Simulation summary

Formula  Case  Functional  Remark  Reaction threshold energy from thermochemistry at 0 K [eV]
gas-phase dissociative electron attachment e⁻ + TaCl4(OSiMe3) → TaCl3(OSiMe3) + Cl⁻  -  B2GP-PLYP-D3(BJ)//ωB97X-D3(BJ)  not checked against measurements  0.58
dissociative electron ionisation of an isolated SiCl(OH) molecule into Si(OH)⁺, atomic chlorine and 2 outgoing electrons  -  ωB97M-V//ωB97X-D3(BJ)  not checked against measurements  11.16
gas-phase dissociative ionization e⁻ + SiCl3(NEt2) → SiCl2(NEt2)⁺ + Cl + 2 e⁻  -  PBE0-D3(BJ)//ωB97X-D3(BJ)  not checked against measurements  11.21
dissociative electron ionisation of an isolated WOCl2 molecule into WOCl⁺, atomic chlorine and 2 outgoing electrons  -  PBE0-D3(BJ)//ωB97X-D3(BJ)  not checked against measurements; a ground state's spin is unsure  13.17
formation of the weakly bound complex SnH2⁺ plus free CO and 2 outgoing electrons by electron impact on gas-phase SnH2(CO)  -  ωB97M-V//ωB97X-D3(BJ)  not checked against measurements  8.10
the gas-phase dissociative ionization e⁻ + YCl2Br → YCl2 + Br⁺ + 2 e⁻  -  r2SCAN-D4//ωB97X-D3(BJ)  not checked against measurements  16.51
gas-phase dissociative ionization e⁻ + TiF(NMe2) → Ti(NMe2)⁺ + F + 2 e⁻  -  ωB97M-V//ωB97X-D3(BJ)  not checked against measurements  12.31
gas-phase ion-pair formation e⁻ + Si(OMe)3(OAc) → Si(OMe)3⁺ + OAc⁻ + e⁻  -  B2GP-PLYP-D3(BJ)//ωB97X-D3(BJ)  not checked against measurements  8.19
gas-phase dissociative electron attachment e⁻ + InMe2(NHMe) → InMe2⁻ + NHMe  -  ωB97M-V//ωB97X-D3(BJ)  not checked against measurements  1.72
gas-phase dissociative ionization e⁻ + Fe(CO)3(CNMe) → Fe(CO)3⁺ + CNMe + 2 e⁻  CNMe: methyl isocyanide  B2GP-PLYP-D3(BJ)//ωB97X-D3(BJ)  not checked against measurements; a ground state's spin is unsure; spin-contaminated  8.76
gas-phase dissociative ionization e⁻ + BH2(iPr) → BH(iPr) + H⁺ + 2 e⁻  -  ωB97M-V//ωB97X-D3(BJ)  not checked against measurements  17.94
WOI2 + O⁺ + 2e⁻ channel in the electron ionization of gas-phase WO2I2  -  r2SCAN-D4//ωB97X-D3(BJ)  not checked against measurements  20.93